Computed values

L10 CdPt by PBEsol + Boltzmann transport with electron-phonon scattering (remark: the same calculation in r2SCAN missed its lab check) -> phonon-limited electrical resistivity along a at 295 K 4.29 uOhm cm, phonon-limited electrical resistivity along c at 295 K 2.53 uOhm cm, resistivity due to phonon scattering at T = 295 K (1/σ_avg, with σ averaged over directions) 3.48 uOhm cm, carrier mean free path of the electrons at 295 K, as the ρλ product over the electron-phonon resistivity 30.7 nm
methylated amorphous SiO2 (a model of SiOCH), with 2.8 Si-CH3 and 1.4 OH per nm², reaction OH* + triazole → C2H2N3* + H2O (triazole = 1,2,4-triazole), 1.45 nm² cell by HSE06-D3(BJ)//r²SCAN+rVV10 (remark: not checked against measurements; one patch of a glass that a learned potential made; the slab may have a lower form) -> reaction energy before product desorption, relative to the separated reactants 0.21 eV, ΔEr for non-interacting reactants going to non-interacting products 0.36 eV, product desorption energy 0.15 eV
cubic gallium(III) phosphide, tin-for-phosphorus substitution (Sn_{P}), 1E20 defects/cc, defect charge -1, free-carrier scattering off by HSE06 (partly with r²SCAN force constants) + T-matrix and Boltzmann transport (remark: the same calculation in r2SCAN missed its lab check on dopants that give free carriers; the defect's scattering is probably a little low) -> mode-averaged phonon-defect scattering rate at 0.5 THz with only the interatomic force constants (IFCs) perturbed 0.0035 ns⁻¹, mode-averaged phonon-defect scattering rate at 1 THz with only the interatomic force constants (IFCs) perturbed 0.064 ns⁻¹, mode-averaged phonon-defect scattering rate at 1.5 THz with only the interatomic force constants (IFCs) perturbed 0.44 ns⁻¹, mode-averaged phonon-defect scattering rate at 2 THz with only the interatomic force constants (IFCs) perturbed 2.6 ns⁻¹, mode-averaged phonon-defect scattering rate at 3 THz with only the interatomic force constants (IFCs) perturbed 60 ns⁻¹
non-crystalline In–Ga–Zn oxide with [In]:[Ga]:[Zn] = 1:1:4, O atom (neighbours Ga at 1.81 Å (which has 3 O), Zn at 1.99 Å (4 O), In at 2.11 Å (6 O); 2.96 Å from the defect) at an O vacancy (charge +1; the missing O was bonded to 1 Ga and 2 Zn; nearest metals Zn at 1.8 Å, Ga at 1.9 Å, Zn at 2.3 Å, Zn at 3.5 Å and Zn at 3.6 Å) by HSE06 on r²SCAN geometries (remark: not checked against measurements; a learned potential made the glass; this form is never the stable one in HSE06) -> Fermi contact coupling A_iso of ¹⁷O -55.0 MHz, principal ¹⁷O hyperfine coupling constant of smallest magnitude -37.7 MHz, intermediate-magnitude principal value of the ¹⁷O hyperfine tensor -38.1 MHz, ¹⁷O HFC tensor principal value of greatest magnitude -89.2 MHz
monoclinic hafnium dioxide (P2_1/c, No. 14), tungsten-for-hafnium substitution (W_{Hf}), net spin moment: 1 μB for charge +1, 2 μB for charge 0 by HISS (remark: such barriers missed their lab check, and real ones can be far lower) -> electron capture barrier Eb (classical, CCD, initial charge state q = +1) 0.60 eV, Eb (Marcus), electron capture, q = +1 0.62 eV
amorphous In-Ga oxide (In:Ga = 1:5), In atom (bonded to 6 O at 2.00 to 2.57 Å), defect-free, quenched sample 2 by HSE06 on r²SCAN geometries (remark: such values missed their lab check, which had only other elements; a learned potential made the glass) -> ¹¹⁵In nuclear quadrupole coupling constant (C_Q) -452 MHz
bcc W(100) roughened by 0.5 monolayer of its own atoms on random lattice sites, averaged over 2 configurations, surface cell area 161 Å² by r²SCAN + Boltzmann transport (remark: this method missed its lab check; the bare face reconstructs in this cell) -> 1 - p (0 for a specular surface) 0.812, thickness-normalised excess resistivity Δρ·d for one surface of a thick film 15.79 μΩ cm nm
polar orthorhombic Hf0.5Zr0.5O2 (space group 29) with cation-site Be at 3.12% and compensating O vacancies on 1.56% of the O sublattice, fully relaxed (zero stress), one Zr16Hf15BeO63 SQS realization, single ferroelectric domain, Voigt axes 1 ∥ long lattice vector and 3 ∥ P counted from fluorite by HSE06 hybrid DFT (remark: not checked against measurements) -> e33 piezoelectric coefficient -1.15 C/m², e31 piezoelectric coefficient -1.64 C/m², e32 piezoelectric coefficient -1.43 C/m², e15 piezoelectric coefficient -0.25 C/m², e24 piezoelectric coefficient 0.58 C/m²